Task: estimate the DD-PBE0 on HSE06 geometries result for the O_C–V_Si pair in 4H-SiC (4H polytype, charge 0, spin 1, on the hexagonal site of C and the quasi-cubic site of Si, about Cs symmetry, nucleus: C with 4 Si at 1.88 to 1.90 Å, 2.95 Å from the atom with the most spin, mean of 2 alike).
Answer: isotropic ¹³C hyperfine coupling a 6.95 MHz, axial ¹³C hyperfine coupling b (A∥ = a + 2b) 1.83 MHz and net spin on the atom (in its Voronoi cell) 0.033 electrons

Q: What does DD-PBE0 on HSE06 geometries give for the O_C–V_C pair in diamond (C) (charge -1, spin 3/2, about Cs symmetry, nucleus: C with 3 C at 1.49 to 1.50 Å, 4.23 Å from the atom with the most spin, mean of 3 alike) (remark: the ground state is unsure)?
A: The isotropic ¹³C hyperfine coupling a is 87.6 MHz, the axial ¹³C hyperfine coupling b (A∥ = a + 2b) is 18.4 MHz and the net spin on the atom (in its Voronoi cell) is 0.516 electrons.